We ran r²SCAN on the (221) face of KCo2Al8Si in Cmmm (spin-unpolarized) and found that its surface energy is 1.29 J/m2.

We ran HSE06 on Cs4B6Sb11 in R3 and found that its computed band gap is 1.01 eV.

In experiments on VS (phase not stated), the density is 4.89 g/cm³ (specific gravity). When VS in Cmcm is calculated with r2SCAN+rVV10, the density is 4.38 g/cm³, the energy above competing phases is 64 meV/atom and the cohesive energy is 5.28 eV/atom.

When Sc2AsS in P4/mmm is calculated with G₀W₀@r2SCAN, the lifetime of electrons at 2 eV by G0W0 is 2.9 fs, the inelastic mean free path of electrons at 2 eV by G0W0 is 0.7 nm, the inelastic mean free path of electrons at 5 eV by G0W0 is 0.7 nm, the lifetime of holes at 2 eV by G0W0 is 16.4 fs and the inelastic mean free path of holes at 2 eV by G0W0 is 9.2 nm.